Simulation summary

| compound | symmetry | case | functional | remark | workfunction [eV] |
|---|---|---|---|---|---|
| Sc2IrCo | Fm-3m | (110) surface, 6.7 Å film | hybrid DFT (HSE06) | doubtful | 4.10 |
| HfNbSn | I4/mmm | (001) surface, 15.2 Å film | BEEF-vdW | - | 3.90 |
| Cu₂InSn(100) surface | Pmmn, orthorhombic | 8.2 Å slab | DFT (r2SCAN) | - | 4.49 |
| V₄Rh(001) surface | C2/m, monoclinic | 7.9 Å slab | rev-vdW-DF2 | - | 4.08 |
| Rh₃Cu₇(110) surface | C2/m, monoclinic | 3.5 Å slab | hybrid DFT (HSE06) | - | 4.61 |
| δ-Pd₂Al₃(112̄0) surface | - | 8.4 Å slab | DFT (LDA) | - | 4.91 |
| Ti₂Sn(001) surface | Cmcm, orthorhombic | 6.6 Å slab | BEEF-vdW | - | 4.28 |
| WSSe | - | Sb-for-W substitution (SbW) (next to 4 S and 2 Se) in a sheet, 8.33% Sb doping | vdW-DF-cx | - | 5.32 |
| Mg₃Pd(112̄0) surface | P6₃/mmc, hexagonal | 11.5 Å slab | SCAN+rVV10 | - | 3.98 |
| LaIrSbO | P4/nmm | (100) surface, 10.5 Å film | DFT (r2SCAN) | doubtful | 3.55 |
| Pb₄SnS₅(010) surface | C2/m, monoclinic | 6.2 Å slab | r²SCAN+rVV10 | doubtful | 3.84 |
| HfZr₂TiTe₈ | P2/m, monoclinic | isolated sheet, 1-layer | rVV10 | doubtful | 4.96 |
| ZrTiGeSi3 | C2 | (100) surface, 6.5 Å film | DFT (r2SCAN) | - | 4.13 |
| BiSb3Te6 | Imm2 | (100) surface, 4.3 Å film | hybrid DFT (HSE06) | doubtful | 4.03 |
| MgRh₂Zn₃(010) surface | P2₁/m, monoclinic | 8.1 Å slab | mBEEF | - | 4.35 |
| Ba₃Cu₂O₆(101) surface | I4/mmm, tetragonal | 3.8 Å slab | DFT (r2SCAN) | - | 4.22 |